Calculated properties

## Zn₅Si₂O₈(O₂) (C222₁, no. 20)
TASK results
computed excess of the least direct gap over the band gap in TASK: 0.04 eV